When the NaAlSi6OC4N14 (10-2) surface (No. 1) is calculated with DFT-r2SCAN, the surface formation energy is 1.3 J/m².
We ran DFT-r2SCAN on the NiScAs (331) surface (No. 216) (without spin polarization) (remark: may be polar) and found that its surface formation energy is 1.8 J/m².